Simulation summary

- the aqueous conversion of [Fe(NH3)5(H2O)]²⁺ (octahedral, quintet) to [Fe(NH3)5]²⁺ (trigonal bipyramidal, quintet), balanced by liquid water: ωB97M-V/SMD//B3LYP-D4 with no outer waters (remark: not checked against measurements) standard Gibbs energy change at 25 °C 7.7 kJ/mol
- gas-phase reaction AlHI2 → AlI2 + H: a collision-limit estimate on PBE0-D3(BJ) with Lindemann falloff (remark: not checked against measurements) log10 of an upper bound on the rate constant in s⁻¹ (300 °C, in 100 Pa of N2) -15.7
- reaction Ru(EtCp)(dmpd)* → Ru(CH3C(CH)CHC(CH2)CH3)(EtCp)* + H* on Ru(0001) precovered with 1.3 (EtCp) per nm², 1.59 nm² cell, dmpd: 2,4-dimethylpentadienyl: harmonic transition-state theory on optB88-vdW//rev-vdW-DF2 (remark: the same calculation in rev-vdW-DF2 missed its lab check on clean surfaces' barriers; the barrier may be too high, as the path starts above the reactants' lowest state; may be too fast, as any rise to the separated fragments isn't counted) log10 of the forward rate constant in s⁻¹ (200 °C) 5.2, log10 of the forward rate constant in s⁻¹ (300 °C) 6.4, log10 of the forward rate constant in s⁻¹ (400 °C) 7.3
- amorphous SiO2 bearing 4.1 OH groups per square nanometer, N atom (in C3H10N, which has no bond to the surface; bonded to 2 H and 2 C; donating 2 H bonds to O) of reacted HNEtMe (turned into C3H10N (with H from the slab, with no bond to the surface)), θ = 0.69 nm⁻²: r2SCAN ΔSCF on r2SCAN+rVV10 geometries (remark: its lab check passed, but had no case like this; one small patch, and a learned potential made the glass; the surface is metastable, as it has a lower form; other products may be lower) core-level N 1s binding energy (from the vacuum level of the adsorbate-free surface, calibrated to one measured line) 406.78 eV
- reaction Ti(NH2)F3* + H* → Ti(NH2)F2* + HF* on the N/Ti-terminated TiN(100) surface: harmonic transition-state theory on RPBE//rev-vdW-DF2 (remark: freeing the products takes more than this barrier; a reactant or product has no intact minimum) log10 of the forward rate constant in s⁻¹ (200 °C, per site at unit coverages) -7.9, log10 of the forward rate constant in s⁻¹ (300 °C, per site at unit coverages) -4.1, log10 of the forward rate constant in s⁻¹ (400 °C, per site at unit coverages) -1.4
- amorphous HfO2 surface bearing 6.7 OH groups per nm², reaction MoO2Cl2 → MoO2Cl* + Cl* at a full inhibitor layer of (dimethylamino)trimethylsilane (bound by SiMe3(NMe2) + H* → SiC3H9* + C2H7N; 2.5 per nm²), 1.19 nm² surface unit cell, gas-phase pressure of 10 Pa: transition-state theory on r2SCAN+rVV10 (remark: not checked against measurements; one patch of a glass that a learned potential made; with estimated vibrations) log10 of the prefactor of the reaction from the adsorbed state in s⁻¹ (400 °C) 13.1, log10 of the rate constant of the reaction from the adsorbed state in s⁻¹ (400 °C) 3.5
- Al0.75Sc0.25N (wurtzite), Y content 16.7% of cation sites, stress-free, Al28Sc12Y8N48 SQS supercell, one configuration: r2SCAN+rVV10 mean Bader charge of Al 2.48 e, mean Bader charge of Y 1.97 e, mean Bader charge of Sc 1.88 e, mean Bader charge of N -2.25 e
- gaseous AsEt2⁻, singlet, anion of: diethylarsenic: ωB97X-D3(BJ) As-C distance (center to ligand) 2.001 Å, C-As-C angle 97 degrees
- silicon-doped Hf0.5Zr0.5O2, antipolar orthorhombic phase (Pbca), dopant concentration 6.25% of cation sites, in-plane lattice fixed to the polar phase's (001) plane at +3% biaxial strain, most stable orientation of this phase, one Hf15Zr15Si2O64 special quasirandom structure: r2SCAN+rVV10 volume per cation site 34.38 Å³, mean in-plane stress (positive if tensile) 10.8 GPa
- amorphous InGaZnO4 slab with 3.4 H adatoms per nm² on its originally bare surface, simulation cell with a 1.16 nm² cross-section parallel to the surface: HSE06//r2SCAN+rVV10 (remark: a rebuilt layer, which a real surface needn't reach; one patch of a glass that a learned potential made) shift of the vacuum level from the unmodified surface (against the potential deep in the slab) -0.81 eV
- surface reaction Ta(CH3CH(CH2)CH3)I4(ads) → Ta(CH3C(CH2)CH3)I4(ads) + H(ads) on Al-terminated Al3Ta(110): rev-vdW-DF2 C-H distance in the transition state (breaking bond) 1.89 Å, magnitude of the transition state's imaginary frequency (rigid slab) 362 cm-1, net Bader charge on the adsorbate in the transition state -2.36 e, zero-point correction to the forward barrier -0.25 eV
- gas-phase reaction Sn(nPr)Cl3 → SnHCl3 + propene: transition-state theory on r2SCAN-D4//PBE0-D3(BJ) (remark: not checked against measurements) log10 of the high-pressure rate constant in s⁻¹ (200 °C) -17.0, log10 of the high-pressure rate constant in s⁻¹ (300 °C) -11.7, log10 of the high-pressure rate constant in s⁻¹ (400 °C) -7.9
- W(CH3)2 adsorbed on Si-terminated tetragonal WSi2(112): optB88-vdW//rev-vdW-DF2 (remark: the same calculation in rev-vdW-DF2 missed its lab check; some starts fell apart, so it may be short-lived) formation energy (against W(s), CH4(g) and H2(g)) 1.14 eV
- amorphous oxide with a metal composition of In:Ga:Zn = 5:1:3, O atom (neighbours Zn at 1.91 Å (which has 4 O), Zn at 1.99 Å (5 O), In at 2.13 Å (5 O), Zn at 2.35 Å (5 O)), pristine, quenched model 2, 1 eV broadening, energies calibrated against the measured ZnO peak: r2SCAN with a full core hole (remark: such values missed their lab check; a learned potential made the glass) onset of the O K-edge absorption (where the cross-section reaches 0.25 Mb) 531.47 eV, centroid of the O K-edge absorption (over 528 to 548 eV) 538.26 eV, peak energy of the O K-edge absorption (the only peak) 534.4 eV
- Pt (111), bare, inhibitor layer of butanal (bound by butanal → C4H7O* + ½ H2), surface cell area 1.67 nm², 0.6 molecules nm⁻²: r2SCAN+rVV10 fraction of the surface covered by the molecules' van der Waals spheres 0.17, diameter of the widest opening 10.3 Å, mean height of the molecules' top atoms above the surface 4.3 Å
- adsorbate-free W(110) against non-crystalline Si3N4 with 4.3 NH2 and 4.3 NH per square nanometre, initial uptake of dimethylbis(methylcyclopentadienyl)hafnium after the inhibitor aniline (100 Pa; a layer with a one-molecule gap in each cell wherever it stays), precursor pressure at the surface 10 Pa: transition-state theory on r2SCAN+rVV10 (no better than guessing on published processes) (remark: this method missed its lab check on sticking probabilities; first steps on ideal surfaces, not a film's selectivity; one patch of a glass that a learned potential made; the slab has a lower form; this approach missed its lab check on selectivity; uptake on W(110) may be too high) log10 of the uptake rate on W(110) over that on Si3N4 (150 °C) 9.1, log10 of the uptake rate on W(110) over that on Si3N4 (250 °C) 8.7, log10 of the uptake rate on W(110) over that on Si3N4 (350 °C) 8.4